DFT results

Formula & Case & Method & Remark & ¹⁷O quadrupole coupling constant (C_Q) [MHz] \\
\hline
amorphous InGaZnO$_{4}$ & O atom (bonded to 2 In and 2 Zn at 1.89 to 2.21 Å), defect-free, quenched sample 3 & r2SCAN with semicore states & such values missed their lab check; a learned potential made the glass & 2.50 \\